{"compound": "BN", "space_group": "F-43m", "system": "Ce on B's site, in the growth that favours it most, with chemical potentials relative to the elements of -2.07 eV for Ce and -1.16 eV for B", "method": "r2SCAN with HSE06 band edges", "remark": "not converged with the cell's size; not checked against measurements", "defect formation energy ΔHD,q (q = +1, EF = EV) [eV]": 10.26, "defect formation energy ΔHD,q (q = 0, EF = EV) [eV]": 14.17, "formation energy (EF = Eg/2) [eV]": 13.16}
{"compound": "rutile MgF2", "system": "beryllium dopant on a magnesium site, in the growth that favours it most, with chemical potentials relative to the elements of -8.34 eV for Be and -9.34 eV for Mg", "method": "r2SCAN with HSE06 band edges + a polaron self-interaction correction", "remark": "not checked against measurements", "defect formation energy ΔHD,q (q = +1, EF = EV) [eV]": -0.84}